Simulation summary

When L12 TiCo$_{3}$ (-1.5% uniaxial strain along [111]) is calculated with TASK (remark: doubtful), the total magnetic moment per atom is 0.70 μ_B/atom.
We ran vdW-DF3-opt1 on orthorhombic Zr$_{2}$B$_{3}$ (space group Cmcm) (remark: doubtful: it includes the strain energy of another functional's geometry) and found that its ΔE$_{f}$ is -0.92 eV per atom.
When Fe7Ni3 (space group C2/m) (+1% uniaxial strain along [001]) is calculated with DFT (PBEsol), the distance from Ni to its farthest first-shell neighbor is 2.537 Å and the average lateral strain is -0.241 %.
When ZnSiPAs (space group Cc) is calculated with MACE-MPA-0 (machine-learned potential), the arithmetic mean of the Voigt and Reuss shear moduli is 36.82 GPa, the E$_{Hill}$ is 96.12 GPa, the Hill-averaged Poisson ratio is 0.305, the aggregate compressional wave velocity V$_{P}$ is 5.746 km/s, the polycrystalline transverse sound velocity is 3.043 km/s and the θ$_{D}$ from elastic constants is 368.1 K.
When triclinic C$_{7}$H$_{8}$O$_{2}$Te (space group P$\bar{1}$) (-0.75% uniaxial strain along [010]) is calculated with HSE06+D3, the computed direct band gap is 2.998 eV, the strain-induced change in total energy is 0.079 meV/atom and the σ (uniaxial, tension positive) is -0.139 GPa.
We ran r2SCAN+D3(BJ) on n-decane (C$_{10}$H$_{22}$) (at 2 GPa) (remark: doubtful) and found that its directional harmonic mean hole mass ⟨1/m$_{h}$*⟩⁻¹ is 1.949 m_e.
When Cd8S3O2SeTe2 (space group Pmm2) is calculated with r2SCAN meta-GGA, the reflectance (589 nm) is 19.43 %, the refractive index n (λ = 589 nm) is 2.545, the extinction coefficient κ (λ = 589 nm) is 0.260, the refractive index n (λ = 193 nm) is 1.953 and the extinction coefficient κ (λ = 193 nm) is 1.809.
We ran HSE06 hybrid DFT on monoclinic ordered PbS$_{0.4}$Se$_{0.4}$Te$_{0.2}$ (space group C2/m) (-2.25% uniaxial strain along [010]) and found that its unit-cell edge length a is 13.76 Å, its unit-cell parameter b is 6.064 Å, its lattice parameter c is 9.734 Å, its mass density is 7.995 g/cm^3, its avg. NN distance r$_{NN}$ is 2.971 Å and its shortest S nearest-neighbour distance is 2.913 Å.
We ran r2SCAN meta-GGA on tetragonal TiPt$_{8}$ (space group I4/mmm) (-0.5% uniaxial strain along [001]) and found that its average lateral strain is 0.203 %.
We ran r2SCAN meta-GGA on orthorhombic SrPdFeP$_{2}$ (space group F222) and found that its electronic density of states near the Fermi level (within about 0.4 eV) is 0.454 states/eV per atom and its maximum spin magnetic moment on a single atom is 2.539 μ_B.
We ran r2SCAN meta-GGA on VCoGe (space group F-43m) and found that its bulk elastic modulus is 193 GPa.
When monoclinic FePtSe$_{4}$ (space group P2$_{1}$/c) is calculated with r2SCAN meta-GGA (remark: doubtful), the bulk elastic modulus is 122 GPa.